| compound | symmetry | system | functional | remark | result |
|---|---|---|---|---|---|
| InGaZnO₄ | P2/m, No. 10 | defect pair of an O monovacancy and an O monovacancy, cation-ordered structure, O site coordinated by 2 Ga + 2 Zn (mean distance 1.99 Å) and O site coordinated by 2 Ga + 2 Zn (mean distance 1.99 Å), total magnetic moment 1 μB for q = +1 and 0 μB for q = 0, metastable configuration at q = +1 | DD-r2SCAN + one-dimensional multiphonon theory with HSE06 coupling | one charge is never the lowest (negative U); other routes probably dominate; such values missed their lab check badly, and real capture can be far faster | direct multiphonon electron capture cross-section at 300 K, charge state +1 1.6e-16 cm² |
| baddeleyite-type HfO₂ | - | O monovacancy, O sublattice position coordinated by 3 Hf atoms, mean separation 2.08 Å, total spin magnetization 0 μB (charge state +2), 1 μB (charge state +1) | r2SCAN + one-dimensional multiphonon theory with HSE06 coupling | from an extrapolated curve; other routes probably dominate; such values missed their lab check badly, and real capture can be far faster | direct multiphonon electron capture cross-section at 300 K, charge state +2 3.1e-15 cm² |
| beta-Si₃N₄ | - | Ir-for-Si substitution, total spin moment of 0 μB in the +1 charge state and 1 μB in the 0 charge state | r2SCAN + one-dimensional multiphonon theory with HSE06 coupling | depends on where the coupling is taken; such values missed their lab check badly, and real capture can be far faster | hole trapping cross-section at 300 K, direct multiphonon mechanism, trap charge 0 before capture 1.8e-16 cm² |
| diamond cubic Si | Fd-3m | Sn on Si's site next to interstitial H, net spin 0 μB at charge +1 and 1 μB at charge 0, in a metastable form at charge +1 | DD-r2SCAN + one-dimensional multiphonon theory with HSE06 coupling | one charge is never the lowest (negative U); such values missed their lab check badly, and real capture can be far faster | hole trapping cross-section at 300 K, direct multiphonon mechanism, trap charge 0 before capture 1.2e-14 cm² |
| hexagonal La₂O₃ | - | Zn-for-La substitution, total spin moment of 0 μB in the -1 charge state and 1 μB in the -2 charge state | HISS + one-dimensional multiphonon theory with HSE06 coupling | one charge is never the lowest (negative U); one vibration describes it poorly; from an extrapolated curve; other routes probably dominate; such values missed their lab check badly, and real capture can be far faster | direct multiphonon electron capture cross-section at 300 K, charge state -1 1.6e-23 cm² |
| wurtzite GaN | P63mc | Re on Ga's site, net spin 1 μB at charge +1 and 0 μB at charge 0 | HISS + one-dimensional multiphonon theory with HSE06 coupling | other routes probably dominate; such values missed their lab check badly, and real capture can be far faster | direct multiphonon electron capture cross-section at 300 K, charge state +1 5.2e-19 cm² |
| beta-Ga2O3 | C2/m | interstitial C, net spin 0 μB at charge +4 and 1 μB at charge +3 | HISS + one-dimensional multiphonon theory with HSE06 coupling | one charge is never the lowest (negative U); from an extrapolated curve; near or past the s-wave limit, so it only shows fast capture; such values missed their lab check badly, and real capture can be far faster | direct multiphonon electron capture cross-section at 300 K, charge state +4 5.2e-12 cm² |
| 4H-SiC | P6₃mc, No. 186 | defect pair of a Be-for-Si substitution and H at an interstitial site, quasi-cubic (k) Si site, total magnetic moment 1 μB for q = 0 and 0 μB for q = -1, metastable configuration for q = -1 | HSE06 + one-dimensional multiphonon theory | from an extrapolated curve; near or past the s-wave limit, so it only shows fast capture; such values missed their lab check badly, and real capture can be far faster | hole trapping cross-section at 300 K, direct multiphonon mechanism, trap charge -1 before capture 2.1e-12 cm²; hole trapping cross-section at 150 K, direct multiphonon mechanism, trap charge -1 before capture 4.2e-12 cm²; hole trapping cross-section at 450 K, direct multiphonon mechanism, trap charge -1 before capture 1.3e-12 cm²; hole capture coefficient Cp at 300 K by direct multiphonon capture, initial charge state -1 1.9e-05 cm³/s; Ea of the hole-capture cross-section σp(T) around 300 K (initial charge state q = -1) -0.03 eV |
| quartz (SiO₂) | P3₂21, No. 154 | S-for-O substitution, total spin moment of 1 μB in the +1 charge state and 0 μB in the 0 charge state | DD-r2SCAN + one-dimensional multiphonon theory with HSE06 coupling | such values missed their lab check badly, and real capture can be far faster | hole trapping cross-section at 300 K, direct multiphonon mechanism, trap charge 0 before capture 7.2e-23 cm² |
| wurtzite ZnO | P6₃mc, No. 186 | O monovacancy, total spin moment of 0 μB in the +2 charge state and 1 μB in the +1 charge state | HSE06 + one-dimensional multiphonon theory | one charge is never the lowest (negative U); other routes probably dominate; such values missed their lab check badly, and real capture can be far faster | hole trapping cross-section at 300 K, direct multiphonon mechanism, trap charge +1 before capture 2.2e-23 cm²; hole trapping cross-section at 450 K, direct multiphonon mechanism, trap charge +1 before capture 1.3e-22 cm²; hole capture coefficient Cp at 300 K by direct multiphonon capture, initial charge state +1 1.9e-16 cm³/s; Ea of the hole-capture cross-section σp(T) around 300 K (initial charge state q = +1) 0.13 eV |
| zinc blende Si₀.₅Ge₀.₅ | F4̄3m, No. 216 | C at an interstitial site, atomically ordered alloy, net magnetization 1 μB/cell (q = +1), 0 μB/cell (q = 0) | r2SCAN + one-dimensional multiphonon theory with HSE06 coupling | other routes probably dominate; such values missed their lab check badly, and real capture can be far faster | direct multiphonon electron capture cross-section at 300 K, charge state +1 1e-22 cm² |
| sapphire (Al₂O₃) | - | Fe-for-Al substitution, total magnetic moment 4 μB for q = +1 and 5 μB for q = 0, metastable configuration at q = +1 | r2SCAN + one-dimensional multiphonon theory with HSE06 coupling | the carrier changes its orbital on the way; from an extrapolated curve; other routes probably dominate; such values missed their lab check badly, and real capture can be far faster | hole trapping cross-section at 300 K, direct multiphonon mechanism, trap charge 0 before capture 9.3e-19 cm² |
| zinc-blende AlAs | F-43m | Co on Al's site, net spin 2 μB at charge 0 and 3 μB at charge -1 | DD-r2SCAN + one-dimensional multiphonon theory with HSE06 coupling | the carrier changes its orbital on the way; from an extrapolated curve; near or past the s-wave limit, so it only shows fast capture; such values missed their lab check badly, and real capture can be far faster | hole trapping cross-section at 300 K, direct multiphonon mechanism, trap charge -1 before capture 1.1e-14 cm² |
| sphalerite (ZnS) | - | Sn-for-Zn substitution, total spin moment of 0 μB in the +2 charge state and 1 μB in the +1 charge state | r2SCAN + one-dimensional multiphonon theory with HSE06 coupling | other routes probably dominate; such values missed their lab check badly, and real capture can be far faster | hole trapping cross-section at 300 K, direct multiphonon mechanism, trap charge +1 before capture 8.5e-22 cm² |
| diamond-cubic Ge | - | substitutional Cr, total spin moment of 2 μB in the 0 charge state and 3 μB in the -1 charge state | r2SCAN + one-dimensional multiphonon theory with HSE06 coupling | may be a broken-symmetry spin state; the carrier changes its orbital on the way; from an extrapolated curve; other routes probably dominate; such values missed their lab check badly, and real capture can be far faster | direct multiphonon electron capture cross-section at 300 K, charge state 0 6.2e-16 cm² |